| Compound | Space group | Case | Functional | Remark | Result |
|---|---|---|---|---|---|
| ScGe | Pnma | lead on the germanium site, Pb doping level: 12.5% | r2SCAN meta-GGA | - | density of states within about 0.4 eV of the Fermi energy 0.475 states/eV per atom |
| PdAu₂In | I-4m2 | neutral vacant gold site (site 2 of 2), periodic cell with 32 atoms | r2SCAN+SOC | - | density of states within about 0.4 eV of the Fermi energy 0.335 states/eV per atom |
| NbSe₂ | P6₃/mmc | - | r2SCAN+D3(BJ) | - | density of states within about 0.4 eV of the Fermi energy 0.606 states/eV per atom |
| Y₂Co₅Ni₅ | Pmmm | palladium on the cobalt site (next to 3 Co and 5 Ni), 1 out of 10 | DFT (PBEsol) | - | density of states within about 0.4 eV of the Fermi energy 1.237 states/eV per atom; spin polarisation in the vicinity of the Fermi level -50.90 %; net spin magnetisation per cell 15.73 μ_B; largest local spin magnetic moment μ_spin 1.519 μ_B |
| β-Hg | I4/mmm | neutral C interstitial, 32-atom cell | r2SCAN meta-GGA | doubtful: it relaxed to a cell whose proportions differ from the given one's by over 8% | density of states within about 0.4 eV of the Fermi energy 0.243 states/eV per atom |
| Ti7MoCN3 | Cm | neutral Mo interstitial, 36-atom cell | DFT-LDA | - | density of states within about 0.4 eV of the Fermi energy 0.563 states/eV per atom |
| PuI₃ | Cmcm | - | BEEF-vdW | doubtful | density of states within about 0.4 eV of the Fermi energy 1.434 states/eV per atom; spin polarisation in the vicinity of the Fermi level 99.01 % |
| Ag₄Al₇ | P1 | zinc on the silver site (site 2 of 4), 1 out of 12 | r2SCAN meta-GGA | - | density of states within about 0.4 eV of the Fermi energy 0.281 states/eV per atom |
| Sc₃GeN₂ | P6₃/mmc | arsenic on the nitrogen site, 1 out of 12 | HSE03 | - | density of states within about 0.4 eV of the Fermi energy 0.177 states/eV per atom |
| La₆Sn₂NO | Fm-3m | carbon on the oxygen site, 1 out of 4 | DFT-LDA | doubtful | density of states within about 0.4 eV of the Fermi energy 0.637 states/eV per atom |
| SrAu₂Al₂ | P4/nmm | neutral aluminum-on-gold antisite defect (5-fold site), periodic cell with 40 atoms | DFT (PBEsol) | - | density of states within about 0.4 eV of the Fermi energy 0.448 states/eV per atom |
| Ti₃Ta₂NbRu₆ | P4mm | tungsten on the tantalum site (site 2 of 2), 1 out of 4 | TM | - | density of states within about 0.4 eV of the Fermi energy 0.806 states/eV per atom |
| Ba₃Sr | Cmcm | neutral vacant barium site (next to 4 Ba and 4 Sr), periodic cell with 32 atoms | DFT (PBEsol) | - | density of states within about 0.4 eV of the Fermi energy 1.494 states/eV per atom |
| TaIr | I41/amd | Ti substituting for Ta, 1 in 18 | vdW-DF-cx | - | density of states within about 0.4 eV of the Fermi energy 0.599 states/eV per atom |
| InCr₄NiSe₈ | I-4m2 | iodine on the selenium site (next to 3 Cr and 1 Ni), 1 out of 16 | DFT (PBEsol) | doubtful | density of states within about 0.4 eV of the Fermi energy 0.390 states/eV per atom; spin polarisation in the vicinity of the Fermi level 63.73 %; net spin magnetisation per cell 22.66 μ_B; largest local spin magnetic moment μ_spin 2.912 μ_B |
| Ag₈Ga | I4/mmm | neutral gallium-on-silver antisite defect (next to 10 Ag and 2 Ga), periodic cell with 27 atoms | DFT (PBEsol) | - | density of states within about 0.4 eV of the Fermi energy 0.277 states/eV per atom |
| PdNb₂S₄Se₂ | C2/m | gallium on the palladium site, 1 out of 5 | rVV10 | - | density of states within about 0.4 eV of the Fermi energy 0.187 states/eV per atom |
| Zr₆RuIn | R-3 | - | r2SCAN+D3(BJ) | - | density of states within about 0.4 eV of the Fermi energy 0.919 states/eV per atom |
| Pd₇B₃ | P6₃mc | neutral boron self-interstitial, periodic cell with 40 atoms | r2SCAN+SOC | - | density of states within about 0.4 eV of the Fermi energy 0.321 states/eV per atom |
| TiZr₂TaSe₈ | C2/m | - | rVV10 | - | density of states within about 0.4 eV of the Fermi energy 0.406 states/eV per atom |
| Pd₃Pt₂NiGe₃ | Pm | iridium on the platinum site (4-fold site), 1 out of 8 | AM05 | - | density of states within about 0.4 eV of the Fermi energy 0.312 states/eV per atom |
| FeIr₃ | Pm-3m | indium on the iridium site, 1 out of 24 | r2SCAN meta-GGA | - | density of states within about 0.4 eV of the Fermi energy 0.844 states/eV per atom; spin polarisation in the vicinity of the Fermi level 19.96 %; largest local spin magnetic moment μ_spin 3.299 μ_B |
| Ba₅AuAg₄ | P4/mmm | - | r2SCAN meta-GGA | - | density of states within about 0.4 eV of the Fermi energy 0.800 states/eV per atom |
| Fe6Ga2B | P31m | Sn substituting for Ga, 1 in 6 | r2SCAN+rVV10 | - | density of states within about 0.4 eV of the Fermi energy 0.491 states/eV per atom; spin polarisation in the vicinity of the Fermi level -60.05 %; net spin magnetisation per cell 44.52 μ_B; largest local spin magnetic moment μ_spin 2.751 μ_B |